{"formula": "Al1 Cs2 F6 Na1", "sg": "Fm-3m", "xc": "DFT (r2SCAN)", "modulus of rigidity (G) [GPa]": 18, "Young's modulus E [GPa]": 48}